Formula	Space group	System	Functional	Remark	Lattice strain perpendicular to the (0001) planes [%]
Hg$_3$SO$_6$	P3$_1$21	biaxially strained by -1.2% in the (0001) plane	r2SCAN+D3(BJ)	-	1.414
In$_6$AlSb$_7$	R3	biaxially strained by -3.6% in the (0001) plane	GGA-PBE	-	2.147
Zr$_4$VC$_5$	R$\bar{3}$m	biaxially strained by -1.5% in the (0001) plane	GGA-PBEsol	-	0.926
TaWSe2Te2	P-6m2	-0.75% biaxial strain in the (0001) plane	PBE+D3(BJ)	-	0.550
NaLiS2	P63/mmc	-1.5% biaxial strain in the (0001) plane	GGA-PBEsol	-	0.779
α-quartz GeO2	P3221	-1.2% biaxial strain in the (0001) plane	GGA-PBE	-	0.610
AgZn$_3$	P$\bar{6}$m2	biaxially strained by +1.2% in the (0001) plane	GGA-PBE	doubtful	-1.012
PbZnI4	P3m1	+1.2% biaxial strain in the (0001) plane	PBE+D3(BJ)	-	-0.849
GeCrTe$_3$	R$\bar{3}$	biaxially strained by +2% in the (0001) plane	PBE+D3(BJ)	-	-2.523
WMoN$_2$	P3m1	biaxially strained by +2% in the (0001) plane	GGA-PBE	-	-1.267
Sn$_3$SeTe$_2$	P$\bar{3}$m1	biaxially strained by -0.75% in the (0001) plane	GGA-PBEsol	-	0.784
GaSc$_3$O$_6$	R3	biaxially strained by +1% in the (0001) plane	r²SCAN	-	-0.889
magnesium silicon nitride	R3m	biaxially strained by +3% in the (0001) plane	GGA-PBE	-	-0.984
TaSi$_4$C$_5$	P3m1	biaxially strained by +0.75% in the (0001) plane	r²SCAN	-	-0.267
Ta$_3$V$_8$W	R3m	biaxially strained by +1.2% in the (0001) plane	GGA-PBE	-	-1.407
W$_3$MoSSe$_7$	P3m1	biaxially strained by +2% in the (0001) plane	rev-vdW-DF2	-	-0.895
calcite-type GaBO3	R-3c	-1.5% biaxial strain in the (0001) plane	GGA-PBE	-	1.145
Cd$_2$SSe	P3m1	biaxially strained by -1.2% in the (0001) plane	GGA-PBE	-	1.016
AuCuSn2	P-3m1	+1% biaxial strain in the (0001) plane	GGA-PBEsol	-	-0.634
Mg2Ag3In3	P-6m2	-2.4% biaxial strain in the (0001) plane	GGA-PBE	-	2.875
magnesium iodide	R$\bar{3}$m	biaxially strained by -2.4% in the (0001) plane	PBE+D3(BJ)	-	1.265
ε-nickel nitride	-	biaxially strained by +2% in the (0001) plane	GGA-PBE	-	-2.212
TiMo$_3$Se$_3$Te$_5$	P3m1	biaxially strained by -1.5% in the (0001) plane	rev-vdW-DF2	-	0.936
Sn$_2$GeSeTe$_2$	P$\bar{3}$m1	biaxially strained by -1.6% in the (0001) plane	GGA-PBEsol	-	1.688